{"compound": "ordered Hf0.5Zr0.5O2", "space_group": "Pc", "system": "substitutional Sc impurity at the Hf site next to a substitutional La impurity at the Zr site, defect with net charge 0 in the polar orthorhombic polymorph, (001) planes occupied alternately by hafnium and zirconium", "method": "DFT-r2SCAN", "remark": "such values missed their lab check", "O 1s initial-state CLS (binding-energy scale, perfect-crystal reference) of one atom at a distance of 3.0 Å from the defect centre [eV]": -0.15, "O 1s initial-state CLS (binding-energy scale, perfect-crystal reference) of one atom at a distance of 3.2 Å from the defect centre [eV]": -0.36, "initial-state ΔE_B(O 1s), defective minus perfect crystal, for a single atom 3.6 Å from the defect centre (lower signed value of 2 site types there) [eV]": -0.29, "initial-state chemical shift of the oxygen 1s binding energy, referenced to the perfect lattice, for the atom with the higher value of 2 distinct kinds lying 3.6 Å from the centre of the defect [eV]": 0.42, "O 1s initial-state CLS (binding-energy scale, perfect-crystal reference) of one atom at a distance of 3.7 Å from the defect centre [eV]": 0.01, "O 1s initial-state CLS (binding-energy scale, perfect-crystal reference) of one atom at a distance of 3.8 Å from the defect centre [eV]": -0.14}
{"compound": "monoclinic HfO2", "space_group": "P21/c", "system": "Cu at an interstitial site next to a substitutional Si impurity at the Hf site, charge state +1", "method": "DFT-r2SCAN", "remark": "such values missed their lab check", "initial-state ΔE_B(O 1s), defective minus perfect crystal, for a single atom 1.6 Å from the defect centre (lower signed value of 2 site types there) [eV]": 0.69, "initial-state chemical shift of the oxygen 1s binding energy, referenced to the perfect lattice, for the atom with the higher value of 2 distinct kinds lying 1.6 Å from the centre of the defect [eV]": 0.80, "O 1s initial-state CLS (binding-energy scale, perfect-crystal reference) of one atom at a distance of 2.1 Å from the defect centre [eV]": 0.22, "O 1s initial-state CLS (binding-energy scale, perfect-crystal reference) of one atom at a distance of 2.4 Å from the defect centre [eV]": 0.48, "initial-state ΔE_B(O 1s), defective minus perfect crystal, for a single atom 2.6 Å from the defect centre (lower signed value of 2 site types there) [eV]": -0.46, "initial-state chemical shift of the oxygen 1s binding energy, referenced to the perfect lattice, for the atom with the higher value of 2 distinct kinds lying 2.6 Å from the centre of the defect [eV]": 0.49}